r²SCAN run on WRh4Pt4 (P1, triclinic) finished: states at the Fermi level per eV per atom of its element (W 5d) = 0.43, states at the Fermi level per eV per atom of its element (Rh 4d) = 1.29, states at the Fermi level per eV per atom of its element (Pt 5d) = 0.76
r²SCAN+U shifted to the HSE06 gap run on orthopyroxene MgMnSi2O6 finished: refractive index at long wavelengths = 1.68, electronic permittivity = 2.82, refractive index at 589 nm = 1.69, birefringence at long wavelengths = 0.003, birefringence at 589 nm = 0.003, Abbe number = 66 [lab value: MgMnSi2O6 (kanoite, P21/c): refractive index = 1.728 (at 589 nm, greatest principal value, natural, Mn1.02Mg0.88Fe0.10)]
r²SCAN run on Rb2Cr3As3 (Amm2, orthorhombic) finished: electrons per atom (filled shells, Rb 4p) = 6.0, band centre from the Fermi level (filled shells, Rb 4p) = -12.45 eV, electrons per atom (filled shells, Cr 3d) = 5.0, band centre from the Fermi level (filled shells, Cr 3d) = -2.07 eV, electrons per atom (filled shells, As 4s) = 1.7, band centre from the Fermi level (filled shells, As 4s) = -10.71 eV
r²SCAN run on Mg5Pd3Zn (P63/mcm) finished: states at the Fermi level per eV per atom of its element (Pd 4d) = 0.15, states at the Fermi level per eV per atom of its element (Zn 3d) = 0.006